* the reaction CH3CH2I* → CH2CH2I* + H* on Ir(111): optB88-vdW//rev-vdW-DF2 (remark: not checked against measurements) ΔE$_r$ (each adsorbed species calculated separately) -0.14 eV
* In-Ga-Zn oxide (amorphous, 4:1:1 metal atomic ratio), Ga atom (bonded to 5 O; 3.33 Å from the defect) at interstitial H (charge -1; as H on metal; nearest metals Zn at 1.8 Å, In at 1.8 Å, In at 2.8 Å, Ga at 2.9 Å and In at 3.0 Å): HSE06 on r2SCAN geometries (remark: such values missed their lab check; a learned potential made the glass; usually not the lowest form at this charge) ⁷¹Ga C_Q 8.4 MHz
* AlN(0001) with every outermost Al atom capped, 75% by NH$_2$ and 25% by NH$_3$, reaction N-H* + Hf(NO3)4 → N-Hf(NO3)3* + HNO3, cell footprint 1.00 nm², gas pressure set to 10 Pa: transition-state theory on r2SCAN+rVV10 (remark: this method missed its lab check on sticking probabilities; a higher saddle may lie on the way; an upper limit; the polar slab has an unscreened field) log10 of the reactive sticking probability at 250 °C -16.4
* the gas-phase ion-pair formation e⁻ + EtC≡CEt → CH3CH2CCCH2CH2⁺ (rearranged) + H⁻ + e⁻, parent molecule: 3-hexyne: ωB97M-V//ωB97X-D3(BJ) (remark: not checked against measurements) thermochemical threshold at 0 K 10.01 eV
* bare ruthenium(0001), (diethylamino)trimethylsilane adsorbed, 1.01 nm² surface unit cell: transition-state theory on r2SCAN+rVV10 Arrhenius parameter E$_a$ of molecular desorption at 250 °C 1.34 eV, log10 of the pre-exponential for desorption of the adsorbed molecule without reaction, in s⁻¹, at 250 °C 19.0, log10 of the molecular desorption rate constant in s⁻¹ at 150 °C 3.0, log10 of the molecular desorption rate constant in s⁻¹ at 250 °C 6.1, log10 of the molecular desorption rate constant in s⁻¹ at 350 °C 8.1, log10 of the molecular desorption rate constant in s⁻¹ at 450 °C 9.6
* N-doped amorphous In-Ga-O (one N_O, In:Ga = 1:1), at an O site with original Ga–O bonds of 1.98 and 2.04 Å and In–O bonds of 2.16 and 2.54 Å, E$_F$ at the CBM, referenced to ½N$_2$ and ½O$_2$: HSE06 hybrid DFT (remark: a learned potential made the glass; not checked against measurements, and a related check on crystals missed; one site in one model) formation energy at charge +1 5.21 eV, formation energy at charge -1 3.60 eV
* the gas-phase dissociative electron attachment e⁻ + TaCl5(NHMe2) → TaCl4(NHMe2)⁻ + Cl: ωB97M-V//ωB97X-D3(BJ) (remark: not checked against measurements) thermochemical threshold at 0 K 1.98 eV
* a-Si$_3$N$_4$ slab terminated by NH$_2$ (4.3 nm⁻²) and NH (4.3 nm⁻²), reaction [C7H5O2]* + MoO2Cl2 → Cl* + [C7H5O2]MoO2Cl at a full inhibitor layer of benzoic acid (bound by PhCOOH + NH2* → C7H5O2* + NH3; 4.3 per nm²), less one molecule per cell,, cell footprint 1.16 nm², gas pressure set to 10 Pa: transition-state theory on rev-vdW-DF2//r2SCAN+rVV10 (remark: not checked against measurements; from a constrained structure, not a true saddle; its edge-sharing tetrahedra may be unusually reactive; one patch of a glass that a learned potential made; the slab has a lower form; the true top may be higher; with estimated vibrations) log10(net TOF / s⁻¹) at 250 °C, without competing reactions -10.2, log10(net TOF / s⁻¹) at 400 °C, without competing reactions -8.0, log10(net TOF / s⁻¹) at 550 °C, without competing reactions -6.6